Task: estimate the LC-ωPBE-D3(BJ)/SMD//B3LYP-D4 result for Si nitride Si-N bond cleavage by HF2⁻ (SiF3-N(SiH3)2 cluster, aqueous phase) (no further explicit solvent waters, etchant at 1 M, associative pathway) (remark: this method missed its lab check; no saddle was found, so a constrained structure stands in for it; in ωB97M-V/SMD it lies below a neighboring minimum, so is no barrier from that side; with so few waters the separated reactants lie too high, so the etchant seems too reactive).
Answer: Gibbs energy of the first transition state relative to the separated reactants (Si-F forms, 25 °C) 29.8 kJ/mol

Task: estimate the r2SCAN+rVV10 result for a supported Sn3 cluster on low-cristobalite SiO2(101) covered with OSiMe3 at 2.4 groups/nm² and OH at 2.4 groups/nm² (lowest-energy geometry found, no chemical reaction with the support) (remark: this method missed its lab check; an atom lies within the surface; may include a change of the surface itself; includes the cost of raising sunken adatoms to the surface).
Answer: binding energy per atom against isolated adatoms (positive if bound) 1.31 eV and energy to detach one atom as an isolated adatom 2.16 eV

Task: estimate the ωB97X-D3(BJ) result for the gas-phase abstraction Ru(MeCp)2 + H → Ru(cyclo[C(CH2)CHCHCHCH])(MeCp) + H2.
Answer: Hirshfeld charge on the Ru in the first product 0.30 e, H-H distance (new bond in the second product) 0.76 Å and H-H Mayer bond order (new bond in the second product) 1.00

Task: estimate the r2SCAN on r2SCAN+rVV10 geometries result for the adsorbed product of the step O-GaEt2* + H2O → O-GaEt(OH)* + C2H6 (earlier: GaEt3 binds at O-H and loses Et as C2H6) on bixbyite (Ia-3) In2O3 with a hydroxylated (111) face carrying bridging OH at an areal density of 3.4 nm⁻² (adsorbed at an areal density of 0.56/nm²) (remark: the product may have lower forms).
Answer: shift of the vacuum level by the adsorbate (relative to the adsorbate-free surface) 0.28 eV

Q: What does r2SCAN give for a hydroxyl's H at interstitial H (charge +1) in amorphous In-Ga oxide (In:Ga = 2:1) (remark: such values missed their lab check, which had only other elements; a learned potential made the glass; some sites include a lasting rearrangement of the glass)?
A: The size of the quadrupole coupling C_Q of ²H (mean over 33 sites) is 0.225 MHz, the size of the quadrupole coupling C_Q of ²H (lowest of 33 sites) is 0.142 MHz, the size of the quadrupole coupling C_Q of ²H (highest of 33 sites) is 0.290 MHz, the scatter (1σ) of the size of the quadrupole coupling C_Q of ²H (over 33 sites) is 0.044 MHz, the size of the quadrupole coupling C_Q of ²H (mean over the 7 sites where its O is bonded to 2 In) is 0.266 MHz and the size of the quadrupole coupling C_Q of ²H (mean over the 4 sites where its O is bonded to 2 In and 1 Ga) is 0.254 MHz.

Q: What does PBEsol on HSE06 geometries give for V_{Ga}-S_{P} in zinc-blende gallium phosphide (space group F-43m, No. 216) (charge -1, spin 1/2, about Cs symmetry, nucleus: P with 4 Ga at 2.36 to 2.38 Å, 3.95 Å from the atom with the most spin, mean of 2 alike) (remark: the isotropic part lacks core polarization; in a test radical the isotropic part was over 25% off the all-electron value)?
A: The isotropic ³¹P hyperfine coupling a is 17.4 MHz and the axial ³¹P hyperfine coupling b (A∥ = a + 2b) is 10.2 MHz.

Task: estimate the rev-vdW-DF2 with HSE06 band edges result for Cd on Zn's site in MgZnO2 (space group Pmc21) (an ordered alloy, with the pure elements as reservoirs) (remark: not checked against measurements).
Answer: formation energy with Fermi level in mid gap 1.23 eV and most stable charge with Fermi level in mid gap 0.00 e

Task: estimate the transition-state theory on r2SCAN+rVV10 result for the reaction Si-Si + HBr → Si-Br + H-Si of one molecule with one Si-Si bond in hydrogenated amorphous Si network (H12Si108) in which 10% of the atoms are H (one 2.33 Å Si–Si′ bond selected for low TS energy, attacked Si with 4 Si nearest neighbors, leaving Si′ with 4, ∠Si–Si′–Si = 89°, 111°, 134° from this bond) (remark: not checked against measurements; a learned potential made the glass; other bonds change too; may be several orders of magnitude too high; the attacked bond doesn't fully break; no tunnelling or back reaction).
Answer: log10 of the rate constant in s⁻¹ (once the molecule is beside the bond, 25 °C) 7.7

Task: estimate the LAK on r2SCAN geometries result for an O atom (bonded to 1 In, 1 Ga and 2 Zn; 3.03 Å from the defect) at an O vacancy (charge 0; the missing O was bonded to 1 In, 1 Ga and 2 Zn; nearest metals In at 1.5 Å, Zn at 1.8 Å, Ga at 2.0 Å, Zn at 2.5 Å and Ga at 3.6 Å) in amorphous In-Ga-Zn-O (In:Ga:Zn = 1:3:2) (remark: such values missed their lab check; a learned potential made the glass).
Answer: quadrupole coupling C_Q of ¹⁷O 2.52 MHz

Task: estimate the r2SCAN result for the recoil ejection of Ru from the surface of Ru(0001), with a full layer of H in fcc hollows (kick along the outward normal to the Ru atom, which has 9 Ru-Ru and 3 Ru-H bonds to the surface and lies 1.04 Å below the highest atom, 1.01 nm² cell at 0 K) (remark: this method missed its lab check on differences between elements' cohesive energies).
Answer: frozen-atom removal energy (to take neutral Ru far away with every atom frozen) 8.23 eV

Q: What does r2SCAN give for mode I cleavage on (100) in VC (vanadium carbide) (space group Fm-3m, No. 225) (cleaved between atomic layers 2.07 Å apart, each surface terminated by both V and C) (remark: not checked against measurements)?
A: The relaxed work of separation (both faces together, in the 1×1 cell) is 2.69 J/m², the rigid work of separation (both faces together, unrelaxed) is 3.54 J/m², the peak traction (in rigid separation) is 32.0 GPa, the opening at the peak traction is 0.36 Å and the rigid work of separation per broken bond is 0.95 eV.

Q: What does HSE06 give for Al on Zr's site next to Ta on Hf's site in HfZrO4 (space group Pc) (polar orthorhombic phase, Hf and Zr in alternate (001) planes, charge +1, spin 1/2, about C1 symmetry, nucleus: Hf with 7 O at 2.01 to 2.32 Å, 2.32 Å from the atom with the most spin) (remark: a lower, rearranged state exists)?
A: The net spin on the atom (in its Voronoi cell) is -0.007 electrons and the net d spin on the atom (in its PAW sphere) is -0.006 electrons.